DFT results

wurtzite InN, boron on the indium site (BIn), charge state +1, 1 unpaired electron, off-center B; PBEsol (remark: from a small supercell, whose images affect the defect strongly; the host's gap nearly or wholly closes in this functional; sensitive to a small gap between the defect's levels); stretching force constant between B and N (the 3 nearest N among the neighbors of B and of its starting site): 9.0 eV/Å²; stretching force constant between B and N (the 4th nearest N among the neighbors of B and of its starting site): -0.7 eV/Å²